Simulation summary

crystal & symmetry & case & method & result \\
\hline
CdSc$_{2}$Ni & P4/mmm & - & MACE-MPA-0 (machine-learned potential) & lowest optical phonon frequency at Γ (imaginary shown as negative) 93.19 cm-1 \\
paramontroseite vanadium dioxide & Pnma & biaxially strained by -1.6% in the (010) plane & hybrid DFT (HSE06) & largest single-site spin moment (m$_{max}$) 0.809 μ_B \\